First-principles data

Within transition-state theory on r2SCAN+rVV10, MoCl5 adsorbed on a full inhibitor layer of acetic acid (bound by AcOH + OH* → C2H3O2* + H2O; 4.5 per nm²) on hydroxylated m-ZrO2(-111) with 4.5 bridging OH/nm² (1.33 nm² cell, gas at 10 Pa) (remark: not checked against measurements; with estimated vibrations) is found to have a log10(equilibrium coverage) of the molecularly adsorbed species at 400 °C, as a fraction of sites and with reactions neglected of -8.3. An In atom (neighbours O at 2.06, 2.17, 2.22 and 2.34 Å; H at 1.93 and 1.94 Å; nearest metal In at 2.88 Å; 1.93 Å from the defect) at an O vacancy holding two H (charge 0; as two H on metals; the missing O was bonded to 2 In and 2 Zn; nearest metals In at 2.2 Å, In at 2.2 Å, Zn at 2.6 Å, Zn at 3.1 Å and In at 3.7 Å) in amorphous indium gallium zinc oxide with an atomic ratio of In:Ga:Zn = 2:1:2 was studied in r2SCAN meta-GGA (remark: such values missed their lab check, which had only other elements; a learned potential made the glass; the sign means little, as η is near 1), where its ¹¹⁵In nuclear quadrupole coupling constant (C_Q) equals -216 MHz and its asymmetry parameter η of the electric field gradient tensor equals 0.99. crystalline InGaZnO4 (R3m) containing 7.7×10²⁰ cm⁻³ of substitutional Hf on 6.25% of the Zn positions (crystal with Ga and Zn in separate layers, periodic array of neutral dopants, at the undoped r2SCAN lattice, no spin-orbit coupling) was studied in TASK on r2SCAN geometries (remark: not checked against measurements), where its Fermi level position above the CBM (pristine host, same electron density, compensating jellium) equals 1.341 eV. The reaction NH2N(CH3)2(g) → NH2* + N(CH3)2* (dissociative adsorption; NH2 goes to the N atom and N(CH3)2 to the Ga atom) at two top atoms that surface each other across a trough (bare Ga and bare N) on clean GaN(10-10) surface (1.32 nm² cell) was studied in RPBE//r2SCAN+rVV10 (remark: r2SCAN+rVV10 missed its lab check on barriers), where its activation energy from the adsorbed state equals 2.27 eV, its ΔE‡ measured from the infinitely separated reactants equals 1.22 eV and its reverse barrier equals 1.55 eV. A Zn atom (bonded to 4 O; 3.50 Å from the defect) at an O vacancy (charge 0; the missing O was bonded to 1 In, 1 Ga and 2 Zn; nearest metals Ga at 1.7 Å, In at 1.8 Å, Zn at 1.9 Å, Zn at 2.8 Å and Zn at 2.9 Å) in amorphous indium gallium zinc oxide with an atomic ratio of In:Ga:Zn = 5:1:6 was studied in HSE06 on r2SCAN geometries (remark: such values missed their lab check; a learned potential made the glass), where its electric quadrupole interaction constant C_Q(⁶⁷Zn) equals 9.4 MHz. Au at an interstitial site in alpha-quartz SiO2 (space group #154) (net spin 1 μB at charge 0 and 0 μB at charge -1, in a metastable form at charge -1) was studied in HISS (remark: one charge is never the lowest (negative U); such values missed their lab check), where its vertical optical emission energy, conduction band to defect, charge 0 before capture equals 1.76 eV, its vertical photoionization energy for electron emission from charge state -1 equals 4.60 eV, its Eem for hole capture at q = -1 (vertical, if radiative) equals 4.37 eV and its vertical photoionization energy for hole emission from charge state 0 equals 7.21 eV. Within r2SCAN + T-matrix and Boltzmann transport, substitutional As on the Al site in zinc blende AlP (space group #216) (neutral, 1e20 defects/cm³) (remark: this method missed its lab check) is found to have an average phonon-defect relaxation rate 1/τ at 1 THz, mass mismatch only of 0.12 ns⁻¹, an average phonon-defect relaxation rate 1/τ at 1.5 THz, mass mismatch only of 0.77 ns⁻¹, an average phonon-defect relaxation rate 1/τ at 2 THz, mass mismatch only of 3.7 ns⁻¹, an average phonon-defect relaxation rate 1/τ at 3 THz, mass mismatch only of 78 ns⁻¹, an average phonon-defect relaxation rate 1/τ at 4 THz, mass mismatch only of 72 ns⁻¹ and an average phonon-defect relaxation rate 1/τ at 6 THz, mass mismatch only of 40 ns⁻¹. Within ωB97X-D3(BJ), the oxidative addition reaction Ir(CH2CHCH2)(CO)3 + H2O → IrH(CH2CHCH2)(OH)(CO)3 in the gas phase is found to have a ΔrS(298 K, 1 bar) of -137.6 J/(mol K) and a vibrational zero-point term in ΔrH of 1.9 kJ/mol. Within HSE06 hybrid DFT, substitutional Au on the Ga site in ZnInGaO4 (space group #160) (remark: this charge state isn't settled) is found to have a distance between Au and its nearest neighbor O in the 0 charge state of 1.97 Å, an Au dopant offset from the lattice site at q = 0 of 0.05 Å, a distance between Au and its nearest neighbor O in the -1 charge state of 2.07 Å and an Au dopant offset from the lattice site at q = -1 of 0.09 Å. The reaction SiH3Me → SiH2Me* + H* (opening one of the surface's Si-Si bonds; SiH3Me = methylsilane) on Si(110) surface with each topmost Si atom capped by one hydrogen atom (1.25 nm² cell) was studied in ωB97M-V//r2SCAN+rVV10 (remark: not checked against measurements), where its reaction energy to the adsorbed products, relative to the separated reactants equals 0.74 eV. a Si DB backed by three N atoms near the interface of Si3N4 with the polar faces of GaN (5.1 Å into the amorphous Si3N4 from interface 2, the N face, (000-1), of GaN against Si3N4, total charge 0, reaction: Si• + HF → Si-F + H) was studied in HSE06 hybrid DFT (remark: one path at one site in one model; the start was held apart, and is no minimum; the path dips below its start; not checked against measurements), where its initial-state energy relative to the isolated neutral dangling bond and gas-phase HF equals -0.11 eV. Within transition-state theory on r2SCAN+rVV10, the reaction O-[C3H9Si]* + Mo(NtBu)2(NMe2)2 → O-Mo(NtBu)2(NMe2)* + [C3H9Si]NMe2 (Mo(NtBu)2(NMe2)2 = bis(tert-butylimido)bis(dimethylamido)molybdenum) at a full inhibitor layer of (dimethylamino)trimethylsilane (bound by SiMe3(NMe2) + H* → SiC3H9* + C2H7N; 2.7 per nm²), less one molecule per cell, on a-Al2O3 with a surface OH coverage of 7.2 per nm² (1.11 nm² cell, gas at 10 Pa) (remark: not checked against measurements; crowded by its periodic images; one patch of a glass that a learned potential made; the slab has a lower form; with estimated vibrations) is found to have a log10 of the net rate per site in s⁻¹ at 150 °C, ignoring competing reactions of -13.2, a log10 of the net rate per site in s⁻¹ at 250 °C, ignoring competing reactions of -11.8 and a log10 of the net rate per site in s⁻¹ at 350 °C, ignoring competing reactions of -10.8. a Si dangling bond (backed by three C) near the interface of SiO2 on the polar faces of 4H-SiC (model 3) (0.7 Å into the 4H-SiC from interface 1, the Si face, (0001), of 4H-SiC against SiO2) was studied in HSE06 hybrid DFT (remark: one site in one model), where its net spin polarization N↑ − N↓ in charge state 0 equals 1 Bohr magnetons, its nearest-neighbor distance of the Si atom, to C, charge state 0 equals 1.889 Å, its IAO partial charge on Si (charge state 0) equals 0.74 e and its highest Hirshfeld atomic spin density, on Si, q = 0 equals 0.60 Bohr magnetons. dissociation of adsorbed SiI2N(CH3)2 into SiIN(CH3)2* and I* on Si-terminated Mo3Si(110) was studied in RPBE//rev-vdW-DF2 (remark: the saddle has no imaginary mode on a rigid slab), where its barrier height from the adsorbed reactant to the transition state equals 0.08 eV. Within PW6B95-D3(BJ)//ωB97X-D3(BJ), the gas-phase reaction MoO2Br2 + Si(OCH3)(OSiH3)3 → MoO2(OSi(OSiH3)3)Br + CH3Br (second reactant: a molecular model of a methoxy group; surface modeled: silica) (remark: not checked against measurements) is found to have an enthalpy of activation at 298 K (singlet pathway, from separated reactants) of 174.6 kJ/mol. Within r2SCAN meta-GGA, substitutional Zr on the Si site in beta-Si3N4 (space group #176) is found to have a QTAIM charge of the Zr atom with the defect in the 0 charge state of 2.37 e, a QTAIM charge of the Zr atom with the defect in the -1 charge state of 2.06 e, a QTAIM charge of the Zr atom with the defect in the -2 charge state of 2.03 e and a QTAIM charge of the Zr atom with the defect in the -4 charge state of 2.00 e. Within LC-ωPBE-D3(BJ)/SMD//B3LYP-D4 with no outer waters, the conversion of singlet octahedral [SnCl2(OH)2(H2O)2] to singlet trigonal bipyramidal [SnCl2(OH)2(H2O)] in aqueous solution (balanced by liquid water) (remark: not checked against measurements) is found to have a ΔG⦵ at 25 °C of 5.2 kJ/mol. An O atom (bonded to Ru, and to 3 Ru of the surface) of intact adsorbed RuO4 on clean Ru(0001) (coverage 0.99 per nm²) was studied in PBEsol ΔSCF on r2SCAN+rVV10 geometries (remark: not checked against measurements; partly dissociated, with a bond stretched by over 18%; at best metastable, as a reacted form is lower), where its O 1s binding energy plus the adsorbate-free surface's work function minus the 1s binding energy of O bonded to Ru in gaseous RuO4 equals -3.49 eV. Within HSE06 band edges on the r2SCAN+rVV10 line-up, a short-circuited Ni(111)/Hf0.5Zr0.5O2(111)/Ni(111) capacitor with the film in the ferroelectric Pca2_1 phase (6 cation planes thick, ordered alloy, fcc Ni strained to fit the film, abrupt single-domain model, polarization counted from cubic fluorite) (remark: this method missed its lab check) is found to have an electron injection barrier at the electrode from which the polarization points away of 1.98 eV, a conduction-band offset from the electrode Fermi level (P toward the interface) of 2.08 eV, a p-type Schottky barrier with polarisation pointing away from the interface of 3.77 eV and a hole Schottky barrier height with polarization pointing toward the interface of 3.67 eV. the reaction Al(C2H5)3Cl* + TaCl4* → Al(C2H5)2Cl* + Ta(C2H5)Cl4* on Al-terminated Al3Ta(110) was studied in r2SCAN+rVV10//rev-vdW-DF2 (remark: this method puts whole depositions too far uphill; the program warned about an electronic state), where its surface reaction energy ΔE, each adsorbate in its own cell equals 0.05 eV. the gas-phase reaction Nb(iPr)F4 → NbF4 + iPr was studied in CCSD(T)//PBE0-D3(BJ) (remark: not checked against measurements), where its bond dissociation enthalpy, ΔH_298 equals 217.7 kJ/mol. the gas-phase dissociative ionization e⁻ + SbH2Ph → SbH2 + Ph⁺ + 2 e⁻ was studied in ωB97M-V//ωB97X-D3(BJ) (remark: not checked against measurements), where its thermochemical threshold at 0 K equals 10.88 eV. Within r2SCAN meta-GGA, amorphous indium zinc oxide (In:Zn = 2:1 in atomic ratio) with interstitial hydrogen (charge +1, as a hydroxyl whose O is bonded to Zn at 1.96 Å, In at 2.07 Å, with the next O 1.58 Å from H) (remark: a learned potential made the glass; this method's wavenumbers just missed their lab check) is found to have a harmonic O-H stretching frequency of 2916 cm⁻¹, an O–H bond distance of 1.004 Å and a Bader charge of the hydrogen atom of 0.61 e. the reaction Mo(CH2CHCHCH2)(CH2CHCCH2)* → Mo(CH2CHCHCH2)* + CH2CHCCH2* on Mo(110) was studied in rev-vdW-DF2 (remark: the barrier may be far too high, as the path may not begin at the reactant's lowest pose), where its stretched Mo-C bond length in the TS geometry (bond breaking) equals 3.36 Å, its imaginary frequency of the transition state (magnitude, rigid slab) equals 379 cm⁻¹, its transition-state net Bader charge of the adsorbate equals -1.46 e and its ZPE difference between transition state and initial state equals 0.02 eV.